DFT results

Calculations on electrons as charge carriers in gallaborane (C2/c, no. 15) with r²SCAN+SOC yield a Seebeck coefficient at 900 K and a carrier concentration of 1e+18 cm⁻³ of -697 μV/K, a Seebeck coefficient at 900 K and a carrier concentration of 1e+19 cm⁻³ of -499 μV/K, a Seebeck coefficient at 900 K and a carrier concentration of 1e+20 cm⁻³ of -305 μV/K and a Seebeck coefficient at 900 K and a carrier concentration of 1e+21 cm⁻³ of -126 μV/K.

Calculations on Ba$_{2}$ZnTeO$_{6}$ (Fm$\bar{3}$m, no. 225) with r²SCAN (remark: without LO-TO splitting) yield an ω$_{max}$(Γ) of 697 cm⁻¹.

With r²SCAN, we obtain for Ga$_{4}$GeS$_{7}$ (Pc, no. 7) a C$_{46}$ of -0.6 GPa.

With r²SCAN, we obtain for CsUO$_{3}$Cl (P2$_{1}$/m, no. 11) (absolute temperature 300 K) a median group velocity of heat-carrying phonons along the direction of lowest thermal conductivity of 0.99 km s⁻¹ and a median phonon lifetime (heat-carrying modes, minimum-κ direction) of 11 ps.

Calculations on lanthanum calcium borate (C2, no. 5) with r²SCAN (remark: signs depend on the cell's orientation) yield a piezoelectric coefficient e34 of -0.17 C/m² and a piezoelectric coefficient e36 of 0.09 C/m².

Calculations on chalcopyrite beryllium silicon nitride with r²SCAN (remark: without LO-TO splitting) yield an ω$_{max}$(Γ) of 902 cm⁻¹.

With r²SCAN+U, we obtain for AgNiF$_{3}$ (Cmcm, no. 63) (absolute temperature 300 K) a median phonon MFP for thermal transport of 4.6 nm, a thermal-conductivity-weighted median phonon group velocity of 2.0 km s⁻¹ and a median relaxation time of heat-carrying phonons of 2.3 ps.

With r²SCAN, we obtain for MAX-phase V$_{2}$GeC a Δa/a$_{0}$ in percent at a ΔV/V$_{0}$ of 1% of 0.35 and a % change in c per 1% change in cell volume of 0.30.

With r²SCAN and r²SCAN+rVV10, we obtain for RbBi2Br7 (P-1) a highest polar LO phonon frequency of 206 cm⁻¹.

Calculations on MgCu$_{2}$ (Fd$\bar{3}$m, no. 227) with r²SCAN yield a phonon cutoff frequency of 308 cm⁻¹, a mean vibrational frequency of 176 cm⁻¹, a Debye temperature θ$_{D}$ from the average phonon frequency of 338 K, a largest phonon band gap of 0 cm⁻¹, a zero-point energy of 32.8 meV atom⁻¹ and a mass-specific isochoric heat capacity at 298 K of 0.463 kJ/(kg K). Measurements on it find a Debye temperature of 332 K (C15).

Calculations on BaBi$_{2}$Ga$_{2}$O$_{7}$ (C2, no. 5) with r²SCAN yield an electron polaron coupling constant α of 3.39, an electron polaron binding energy E$_{p}$ of 149 meV, a polaron effective mass m*$_{p}$ (electron) of 2.2 m_0 and a ⟨ħω_LO⟩ of 42 meV.

With r²SCAN, we obtain for BiPtAlO6 (P-31c) an average vibrational frequency of the bismuth atoms of 141 cm⁻¹, an average vibrational frequency of the platinum atoms of 205 cm⁻¹, an average vibrational frequency of the aluminum atoms of 399 cm⁻¹ and an average vibrational frequency of the oxygen atoms of 467 cm⁻¹.

Calculations on Ti$_{2}$Sn$_{3}$O$_{10}$ (Cmm2, no. 35) with r²SCAN yield a wavenumber of the most intense infrared band of 355 cm⁻¹, an infrared intensity I$_{IR}$ of the strongest IR-active phonon of 4706 km/mol, a summed IR intensity ΣI_IR of 20224 km/mol and a highest polar LO phonon frequency of 781 cm⁻¹.

With r²SCAN, we obtain for Pm2O3 (Ia-3) (at 600 K) a frequency at 50% cumulative lattice thermal conductivity of 45 cm⁻¹ and a frequency at 90% cumulative lattice thermal conductivity of 108 cm⁻¹.

With r²SCAN, we obtain for AsP$_{2}$O$_{7}$ (P1, no. 1) (remark: signs depend on the cell's orientation) a piezoelectric coefficient e31 of 0.25 C/m², a piezoelectric coefficient e32 of 0.21 C/m², a piezoelectric coefficient e33 of 0.32 C/m², a piezoelectric coefficient e34 of 0.21 C/m², a piezoelectric coefficient e35 of 0.35 C/m² and a piezoelectric coefficient e36 of 0.00 C/m².

With r²SCAN+rVV10, we obtain for Na$_{4}$HgP$_{2}$ (R$\bar{3}$m, no. 166) (absolute temperature 300 K) an ω at 50% κ$_{ph}$ accumulation (100 nm grains) of 55 cm⁻¹ and an ω at 90% κ$_{ph}$ accumulation (100 nm grains) of 166 cm⁻¹.